Computed values

Calculations on rhombohedral intermetallic Sc₄RhCu₂Zn (R-3m, #166) with r²SCAN (remark: metallic, and in good metals electrons carry most of the heat) yield a bulk over shear modulus of 2.28, a longitudinal sound speed of 5.33 km/s, a transverse sound speed of 2.81 km/s, a mean sound speed of 3.14 km/s, a Debye temperature of 362 K and a minimum lattice thermal conductivity of 0.91 W/(m K).

Calculations on the 119Sn Mössbauer spectrum of gamma-Cu3Sn (Fm-3m) with r²SCAN yield an isomer shift against CaSnO3 or SnO2 (Sn) of 1.51 mm/s and a quadrupole splitting (Sn) of 0.00 mm/s.

Calculations on orthorhombic intermetallic Ca₆Mg₅Ag (Cmmm, #65) with r²SCAN yield a states at the Fermi level of 0.70 per eV per atom.

Calculations on triclinic BaAg(SO₄)₂ (P-1, #2) with r²SCAN yield a mean spins with what they induce (Ag) of 1 μB.

Calculations on monoclinic Nb₉O₂₁(AsO₄) (C2, #5) with r²SCAN yield a nearest neighbours (As–O) of 1.68 Å and a nearest neighbours (Nb–O) of 1.79 Å.

With r2SCAN+rVV10, we obtain for trigonal Ra₃Sb₂S₈ (P-3m1, #164) a mean electron effective mass of 0.47 m_e.

Calculations on tetragonal Ag₄SiTe₅ (I4, #79) with r2SCAN+rVV10 yield a bulk modulus of 55 GPa.

With r²SCAN, we obtain for tetragonal intermetallic YHf₂Ga₂ (P4/mbm, #127) a resistivity times mean free path along worst axis of 19.0 ×10⁻¹⁶ Ω m².

Calculations on rhombohedral MgMn₅O₇F (R3m, #160) with r2SCAN+U yield a bulk modulus of 144 GPa.

With r2SCAN+rVV10, we obtain for monoclinic bismuth copper selenide BiCuSe₃ (C2/m, #12) a quadrupole coupling size (Cu) of 15.0 MHz and a highest NQR line (Cu) of 7.60 MHz.

Calculations on Ni6RuPt (P4/mmm) with r²SCAN yield a Curie temperature of 894 K, a mean field temperature of 1390 K, a Curie Weiss temperature of 1350 K and a magnon bandwidth of 1170 meV.

Calculations on tetragonal ruthenium zinc silicide Ru₅ZnSi₄ (P4/mmm, #123) with r²SCAN yield a mean Bader charge (Ru) of -0.78 e, a mean Bader charge (Zn) of 0.36 e and a mean Bader charge (Si) of 0.88 e.

Calculations on tetragonal thallium actinium cobalt oxide TlAc₂CoO₆ (P4mm, #99) with r2SCAN+U yield an electron density of states mass of 1.3 m_e, an effective density of conduction states at 300 K of 3.6e+19 per cm³, a distance to the next conduction band of its spin of 0.28 eV, a hole mass of 1.9 m_e, a hole density of states mass of 2.8 m_e and an effective density of valence states at 300 K of 1.2e+20 per cm³.

Calculations on AgF (Pm-3m) with r²SCAN yield a nearest neighbours (Ag–F) of 2.58 Å.

With r²SCAN, we obtain for orthorhombic intermetallic Ca₂CuAu₃ (Fmmm, #69) a states at the Fermi level of 0.30 per eV per atom.

Calculations on AgCu4F7 (Imm2) with r2SCAN shifted to the HSE06 gap yield a calculated onset above band gap of 0.10 eV, an onset of direct absorption at 10 per μm of 1.59 eV and an efficiency of an ideal solar cell 0.5 μm thick by direct absorption of 28.0 %.